Crystal	Symmetry	System	Theory	Remark	Result
MgPd2	Pnma	(010) surface, 8.2 Å film	r²SCAN+SOC	-	mean density of states in a window of roughly ±0.2 eV centred on E<sub>F</sub> 0.284 states/eV per atom
RuCo<sub>2</sub>Ni	P-6m2	-	HSE06	-	maximum spin magnetic moment on a single atom 2.140 Bohr magnetons
Y3Sc4AlN8	P2	neutral N vacancy (next to 1 Al, 2 Sc and 3 Y), 32-atom cell, from the pure elements	r2SCAN	doubtful	formation energy 3.67 eV
IrRh2In4	R-3m	(10-11) surface, 3.8 Å film	r2SCAN	-	mean nearest-neighbour distance 2.585 angstrom; distance between the top and bottom atomic planes of the slab 3.133 angstrom; minimum distance between any two atoms 2.530 angstrom
In<sub>3</sub>Se<sub>4</sub>	C2/m	-	r2SCAN	-	mean density of states in a window of roughly ±0.2 eV centred on E<sub>F</sub> 0.175 states/eV per atom
Ti<sub>8</sub>ZnSb<sub>2</sub>	C2/m	-	HISS	-	mean density of states in a window of roughly ±0.4 eV centred on E<sub>F</sub> 0.637 states/eV per atom
Ti4CoRu5Ir2Al4	I4mm	far pair	optB88-vdW	-	mean density of states in a window of roughly ±0.4 eV centred on E<sub>F</sub> 0.299 states/eV per atom
ZnIr<sub>2</sub>Sn<sub>2</sub>	P-3m1	(10-10) surface plane, 11.3 Å thick	PBEsol	-	surface formation energy 1.69 J/m^2
KRhTe<sub>2</sub>	P-3m1	(10-10) surface plane, 10.6 Å thick	r2SCAN	-	mean nearest-neighbour distance 2.827 angstrom; distance between the top and bottom atomic planes of the slab 9.059 angstrom; minimum distance between any two atoms 2.555 angstrom
CeCoSb<sub>2</sub>	P4/nmm	(1 0 0) surface plane, 6.5 Å thick	PBEsol	-	electron work function 3.72 eV
AgInSeTe	Cc	(0 1 0) surface plane, 13.3 Å thick	PBEsol	-	EA 4.51 eV
MnFe<sub>3</sub>Pt<sub>4</sub>Ni<sub>5</sub>	Cm	-	r2SCAN	-	E<sub>form</sub> -0.24 eV atom⁻¹
Sn<sub>2</sub>Si<sub>4</sub>C<sub>3</sub>Ge<sub>3</sub>	P1	V<sub>Si</sub><sup>0</sup> defect (site 4 of 4), simulation box of 24 atoms	PBEsol	-	mean density of states in a window of roughly ±0.4 eV centred on E<sub>F</sub> 0.190 states/eV per atom
Zr<sub>6</sub>PtPd	I4/mmm	(1 0 0) surface plane, 9.3 Å thick	r²SCAN+D3(BJ)-ATM	-	mean density of states in a window of roughly ±0.2 eV centred on E<sub>F</sub> 0.904 states/eV per atom
Ta<sub>4</sub>B<sub>7</sub>P	Pmm2	middle dopant–dopant configuration	HSE06	doubtful: it includes the strain energy of another functional's geometry	pair interaction energy (negative = attractive) -1.017 eV
BaAuAl<sub>6</sub>	P4/mmm	Au<sub>Al</sub><sup>0</sup> defect (5-fold site), simulation box of 32 atoms	PBEsol	-	mean density of states in a window of roughly ±0.4 eV centred on E<sub>F</sub> 0.271 states/eV per atom
WFePt<sub>2</sub>	I4/mmm	-	LDA	-	mean density of states in a window of roughly ±0.2 eV centred on E<sub>F</sub> 0.899 states/eV per atom; average Fermi velocity 3.126 10⁵ m/s; spin polarization around the Fermi energy -28.42 %; maximum spin magnetic moment on a single atom 1.924 Bohr magnetons
Nb2RuCo3	P63/mmc	(10-10) surface, 8.2 Å film	HSE06	-	mean density of states in a window of roughly ±0.2 eV centred on E<sub>F</sub> 0.457 states/eV per atom; spin polarization around the Fermi energy 19.79 %; maximum spin magnetic moment on a single atom 2.144 Bohr magnetons
Ba<sub>3</sub>Mg<sub>2</sub>Cu<sub>2</sub>Sb<sub>4</sub>	P-3m1	Rb<sub>Ba</sub> defect (12-fold site), 1 of 12 replaced	r2SCAN	-	unit-cell parameter a 4.660 angstrom; c-axis lattice parameter 17.96 angstrom; doped-site bond distance d<sub>avg</sub>, averaged over the 12 nearest neighbours 3.642 angstrom; relative change in volume per atom 0.306 %
BaPbF6	R-3	(11-20) surface, 11.1 Å film	PBEsol+D3(BJ)	-	IP 9.02 eV
γ-Ge3N4	Fd-3m	Rh substituting for Ge (4-fold site), 1 in 12	HSE06	doubtful: the run may have ended in a false, metastable or unconverged electronic or spin state	computed HOMO-LUMO energy gap ΔE<sub>HL</sub> 0.000 eV
Co<sub>2</sub>PtPd	P4/mmm	(1 1 0) surface plane, 9.3 Å thick	r2SCAN	-	electron work function 4.83 eV
TaPtAl	F-43m	(110) surface, 14.9 Å film	r2SCAN	-	surface formation energy 2.60 J/m^2
BaGa2Al4	-	(110) film, about 9 Å thick (on the ordered crystal's own axes), with In for the outermost Ga	optB88-vdW	doubtful	mean density of states in a window of roughly ±0.2 eV centred on E<sub>F</sub> 0.379 states/eV per atom
GaIn<sub>2</sub>N<sub>3</sub>	Cc	-	r2SCAN	-	computed band-gap energy 0.42 eV
AlMoCN	P3m1	-	r2SCAN	-	mean density of states in a window of roughly ±0.4 eV centred on E<sub>F</sub> 0.384 states/eV per atom
La<sub>6</sub>CuAuAl<sub>6</sub>Si<sub>4</sub>	P-62m	-	rMGGAC	-	mean density of states in a window of roughly ±0.4 eV centred on E<sub>F</sub> 0.420 states/eV per atom
Zr<sub>2</sub>InAl	I4/mmm	-	PBEsol	-	mean atomic volume 20.0 Å^3/atom
Ag<sub>3</sub>InAl<sub>2</sub>Se<sub>6</sub>	I-4	Zn<sub>Al</sub> defect (site 3 of 3), 1 of 4 replaced	PBEsol	-	substitution energy E<sub>sub</sub> 1.34 eV
TiGeO<sub>4</sub>	Pmc2<sub>1</sub>	Cl<sub>O</sub> defect (next to 2 Ge and 1 Ti), 1 of 16 replaced	vdW-DF2	doubtful: the moment doesn't fit the electron count, so bands are partly filled on this k-mesh	total spin moment m<sub>s</sub> of the cell 0.822 Bohr magnetons; maximum spin magnetic moment on a single atom 0.210 Bohr magnetons
NbW	Cmmm	(0 1 0) surface plane, 9.1 Å thick	HSE06	-	electron work function 4.79 eV
Al<sub>5</sub>P<sub>3</sub>As<sub>2</sub>	C2	V<sub>As</sub><sup>0</sup> defect, simulation box of 30 atoms	HSE06	-	computed widest gap in the density of states around E<sub>F</sub> 1.022 eV; computed HOMO-LUMO energy gap ΔE<sub>HL</sub> 0.591 eV; total spin moment m<sub>s</sub> of the cell 1 Bohr magnetons; maximum spin magnetic moment on a single atom 0.071 Bohr magnetons